Computed values

melt-quenched amorphous InGaZnO$_{4}$ (quench rate 270 K/ps), O atom (bonded to 3 Ga; 2.71 Å from the defect) at an O vacancy (charge +2; the missing O was bonded to 1 Ga and 2 Zn; nearest metals Zn at 2.2 Å, Zn at 2.4 Å, Ga at 2.5 Å, Ga at 2.7 Å and Ga at 2.7 Å) / DFT (r2SCAN) (remark: such values missed their lab check; a learned potential made the glass; includes a lasting rearrangement of the glass; the sign means little, as η is near 1) / ¹⁷O quadrupolar coupling constant C_Q: 3.82 MHz / electric-field-gradient (EFG) asymmetry η: 0.96